{"formula": "CoMn₂Ni", "sg": "P4/mmm", "xc": "rMS-RPBEl", "net magnetic moment μ [Bohr magnetons per atom]": 2.27}
{"formula": "Sn₂V", "sg": "P6₄22", "case": "(0001)-oriented surface, 12.1 Å thin film", "xc": "DFT (LDA)", "remark": "doubtful", "work function [eV]": 4.41}
{"formula": "Hg₂STe₃Zn₂", "sg": "Cm", "case": "(010)-oriented surface, 4.3 Å thin film", "xc": "DFT (PBEsol)", "conduction band minimum below the vacuum level [eV]": 3.50}
{"formula": "Co₄Pt₃", "sg": "I4/mmm", "xc": "DFT (r2SCAN)", "mean atomic volume [Å³/atom]": 12.9}
{"formula": "Ga₃Hf₄V", "sg": "I4/mcm", "case": "(100)-oriented surface, 10.4 Å thin film", "xc": "HSEsol", "computed Eg [eV]": 0.00}
{"formula": "RhNiAuIn", "sg": "F-43m", "case": "neutral Au-on-Ni antisite, 32-atom cell", "xc": "hybrid DFT (HSE06)", "average DOS within approximately ±0.4 eV of the Fermi level [states/eV per atom]": 0.274}
{"formula": "LaNi₂PSn", "sg": "P4/nmm", "xc": "MS-B86bl", "remark": "doubtful: it includes the strain energy of another functional's geometry", "enthalpy of formation [eV/atom]": -0.77}
{"formula": "Sb₂SiV₄", "sg": "I4/mcm", "case": "(101)-oriented surface, 4.2 Å thin film", "xc": "DFT (r2SCAN)", "average DOS within approximately ±0.2 eV of the Fermi level [states/eV per atom]": 0.720}
{"formula": "MoSi₃Ti₄", "sg": "Cmmm", "xc": "SCAN+rVV10", "average DOS within approximately ±0.4 eV of the Fermi level [states/eV per atom]": 0.727}
{"formula": "Cr3Si-type Nb₃Pt", "case": "Pb dopant on a Nb site, 16.7% Pb substitution", "xc": "PBEsol+DMFT", "maximum PM-phase persistent d-shell moment [Bohr magnetons]": 0.173, "largest instantaneous d-shell magnetic moment [Bohr magnetons]": 1.765}
{"formula": "AgITe", "sg": "C2/m", "xc": "DFT (PBEsol)", "shortest interatomic distance [Å]": 2.667}
{"formula": "Co₈Sn", "sg": "I4/mmm", "xc": "DFT (r2SCAN)", "computed Eg [eV]": 0.00}
{"formula": "orthorhombic Cu₂GeSe₃", "sg": "Imm2", "case": "S dopant on a Se site (next to 3 Cu and 1 Ge), 1/15 substitution", "xc": "hybrid DFT (HSE06)", "average DOS within approximately ±0.4 eV of the Fermi level [states/eV per atom]": 0.051}
{"formula": "Al₂BrClS₂", "sg": "Cm", "case": "neutral missing Br atom, calculated in a cell of 36 atoms", "xc": "PBEsol+D3", "remark": "doubtful", "computed largest energy gap near the Fermi level [eV]": 1.396}
{"formula": "Pb5S2Te3", "sg": "R-3m", "xc": "DFT (r2SCAN)", "lattice parameter along the a axis [Å]": 4.461, "c-axis lattice parameter [Å]": 54.53}
{"formula": "Bi₂O₆Se", "sg": "Ccce", "case": "(110)-oriented surface, 8.0 Å thin film", "xc": "r2SCAN+D3(BJ)-ATM", "conduction band minimum below the vacuum level [eV]": 3.71}